compound; method; B-H distance in the transition state (breaking bond) [Å]; magnitude of the transition state's imaginary frequency (rigid slab) [cm-1]; net Bader charge on the adsorbate in the transition state [e]; zero-point correction to the forward barrier [eV]
BH2I(ads) → BHI(ads) + H(ads) on the Mo(321) surface; rev-vdW-DF2; 2.01; 790; -0.95; -0.11